Calculated properties

Within ωB97M-V/SMD//B3LYP-D4 with no outer waters, aqueous [Sr(H3SiO4)(OH)(H2O)6] (distorted dodecahedral, singlet, ligand bound by 1 OH, protonated at O ×2 and coordinated O; ligand, in any protonation state: silicate) is found to have a Sr IAO atomic charge of 1.79 e, a total IAO charge on coordinated H3SiO4 of -1.00 e, an average net charge per water ligand from IAO population analysis of -0.02 e, an OH ligand charge (IAO) of -0.69 e and an IAO charge on the most positive H of 0.423 e.